DFT results

Q: What does WC give for a (11-20)-oriented AuBa2N surface (R-3m) (6.0 Å thick layer) (remark: doubtful: it includes the strain energy of another functional's geometry)?
A: The γ_surf is 0.77 J/m².

Task: estimate the SG4 result for a (100)-oriented B5P2AsSb2 surface (C2) (15.3 Å thick layer).
Answer: ionization potential 4.78 eV